First-principles data

- La2Ni3P4 [P-4m2]: r²SCAN ΔE$_f$ -1.10 eV per atom